Simulation summary

Zn at the symmetric Σ7 (21-30)[0001] tilt GB in hexagonal close-packed Ru, solute concentration per unit boundary area: 1.64 nm⁻² | r2SCAN (remark: this method missed its lab check) | minimum segregation energy over all sites, relative to the most stable bulk Ru site (negative if bound) -0.92 eV